Simulation summary

N on O's site in amorphous In-Ga-Zn oxide (In:Ga:Zn = 4:1:1) (mean over 4 sites with 3 In around the replaced O) was studied in HSE06 (remark: a learned potential made the glass; not checked against measurements, and a related check on crystals missed; the RPA puts such levels lower in energy), where its transition level ε(1-/1+) measured down from the CBM equals 0.34 eV.